Formula, Space group, System, Theory, Remark, "Defect–dislocation binding energy for q = 0, positive for attraction [eV]"
GaAs (gallium arsenide), "F4̄3m, No. 216", "Bi_As substitutional defect at a 30° Shockley partial with As core, Burgers vector 1/6⟨112⟩, line along ⟨110⟩, glide plane (111), core structure: glide set, with its core atoms paired along the line, one defect per 16.0 Å of line", DFT-r2SCAN, this method missed its lab check in Si, 0.39